First-principles data

At the PBEsol level, orthorhombic SnPtS [Pca2<sub>1</sub>, orthorhombic] shows a bulk modulus B of 133 GPa.